{"compound": "amorphous form of InGaZnO4", "system": "O vacancy (charge +1; the missing O was bonded to 1 Ga and 3 Zn; nearest metals Zn at 1.8 Å, Zn at 1.9 Å, Zn at 2.6 Å, Ga at 3.0 Å and In at 3.4 Å)", "method": "HSE06 hybrid DFT", "remark": "not checked against measurements; a learned potential made the glass", "E(q) − [E(q+1) + E(q−1)]/2 (positive means charge state q is never stable) [eV]": 0.35}